N2H4 on the bare (101) surface of anatase TiO2 (associative (non-dissociative) adsorption at 0.86 nm⁻²) was studied in RPBE-D3//r²SCAN+rVV10, where its adsorption energy (negative if bound) equals -1.28 eV. Within HSE06-D3(BJ)//r²SCAN+rVV10, the reaction MoCl5 → MoCl4* + Cl* on amorphous WO3, OH coverage 4.1 nm⁻² (native WOx model) (lateral cell area: 1.46 nm²) (remark: not checked against measurements; one patch of a glass that a learned potential made) is found to have a ΔEr for forming the adsorbed products from the non-interacting reactants of -1.06 eV. An O atom (bonded to 2 In and 1 Zn at 1.93 to 2.12 Å) in amorphous InGaZnO_x (In/Ga/Zn molar ratio 1/1/4) (quenched sample no. 1, free of defects) was studied in HSE06 on r²SCAN geometries (remark: such values missed their lab check; a learned potential made the glass), where its nuclear quadrupole coupling constant C_Q of ¹⁷O equals 4.91 MHz. the gas-phase dissociative electron attachment e⁻ + HNsBu2 → CH3CH2CHNHCH(CH3)CH2CH3 + CH3⁻ (parent molecule: di-sec-butylamine) was studied in ωB97M-V//ωB97X-D3(BJ) (remark: not checked against measurements), where its 0 K thermochemical threshold energy equals 3.37 eV. Ge interstitial in hydrogenated amorphous silicon nitride (a-SiN:H, 20 at.% H) (in charge state +2, EF = (E_VBM + E_CBM)/2, averaged over the most favourable site per cell) was studied in DD-PBE0 on r²SCAN geometries (remark: not checked against measurements; the glass is a bond-switching model; the guest binds to a flaw of the glass in some cells), where its solution energy relative to a free Ge atom equals -0.93 eV. The reaction [C2H3O2]* + Ru(EtCp)2 → EtCp* + [C2H3O2]Ru(EtCp) (Ru(EtCp)2 = bis(ethylcyclopentadienyl)ruthenium) at a full inhibitor layer of acetic acid (bound by AcOH + OH* → C2H3O2* + H2O; 0.7 per nm²) on methylated amorphous SiO2 (a model of SiOCH), with 2.8 Si-CH3 and 1.4 OH per nm² (1.45 nm² cell) was studied in optB88-vdW//r²SCAN+rVV10 (remark: not checked against measurements; a higher saddle may lie on the way; from a constrained structure, not a true saddle; one patch of a glass that a learned potential made; the slab may have a lower form), where its ΔE‡ relative to the separated reactants equals 2.06 eV and its activation barrier from the adsorbed state equals 3.01 eV. CH3OH* → CH2OH* + H* on ethylbenzene-precovered Ru(10-15) (1.8 molecules/nm²) (1.69 nm² cell, PhEt: ethylbenzene) was studied in harmonic transition-state theory on rev-vdW-DF2 (remark: this method missed its lab check on clean surfaces' barriers), where its log10 of the forward rate constant in s⁻¹ at 200 °C equals 8.3, its log10 of the forward rate constant in s⁻¹ at 300 °C equals 9.0, its log10 of the forward rate constant in s⁻¹ at 400 °C equals 9.4 and its log10(k_rev/s⁻¹) at 300 °C, per site at unit coverages equals 5.1. Within r2SCAN, Cl occupying the oxygen site in amorphous 4:2:3 In-Ga-Zn oxide (O site originally coordinated by three In at 2.07, 2.10 and 2.17 Å, Fermi level at the CBM, relative to ½Cl2 and ½O2) (remark: a learned potential made the glass; not checked against measurements; one site in one model; the ion has left its site, so it's more like an interstitial near a neutral vacancy; in a larger cell the conduction band may take its electrons) is found to have a defect formation energy, q = -1 of 2.74 eV. Within optB88-vdW//rev-vdW-DF2, the reaction MoF6* + H* → MoF5* + HF* on Si-terminated tetragonal MoSi2(112) precovered with 7.3 H per nm² (1.24 nm² cell) (remark: the same calculation in rev-vdW-DF2 missed its lab check on clean surfaces' barriers; the surface itself rearranges; the layer rearranges into a higher form than its reference, and a lower one may exist; a ligand has nearly left the adsorbed molecule; a lower path, on which other bonds change too, may exist) is found to have an Ea relative to separately adsorbed reactants of 2.32 eV. An O atom (bonded to 3 In and 1 Zn; 2.98 Å from the defect) at an O vacancy (charge 0; the missing O was bonded to 3 In and 1 Ga; nearest metals In at 2.2 Å, Ga at 2.2 Å, In at 2.4 Å, In at 2.8 Å and In at 3.0 Å) in a-InGaZnO4 at a low density of 5.53 g/cm³ was studied in LAK on r²SCAN geometries (remark: such values missed their lab check; a learned potential made the glass), where its nuclear quadrupole coupling constant C_Q of ¹⁷O equals 1.36 MHz. heavily doped Si (Fd-3m) with Te substituting for 0.781% of the host atoms (3.9×10²⁰ cm⁻³) (periodically repeated neutral dopants, lattice constants fixed at the undoped r2SCAN values, no SOC) was studied in LAK on r²SCAN geometries (remark: the same calculation in HSE06 missed its lab check), where its m*e,opt of the undoped host in the RBA at matched carrier density equals 0.375 m_0 and its ħω_p (unscreened, undoped host in the RBA, equal electron density) equals 1.69 eV. Within r2SCAN, lanthanum on the tungsten site in WSi2 [I4/mmm] (chemical potentials bounded by the elemental phases or spontaneous vacancy formation, competing compounds not considered) (remark: not checked against measurements; may not be converged with the cell's size) is found to have an E_sol(La), W-rich, μ_La = E_bulk(La) of 6.61 eV and an E_sol(La), Si-rich, μ_La = E_bulk(La) of 5.68 eV.